(010) Y₂Cu₂O₅ surface (C2/m, no. 12), 3.9 Å slab by PET-OMat-S (machine-learned potential) -> surface energy σ 1.02 J m-2
(100) La₄In₂O surface (I4/mmm, no. 139), 7.3 Å slab by r2SCAN+D3(BJ) -> surface energy σ 1.04 J m-2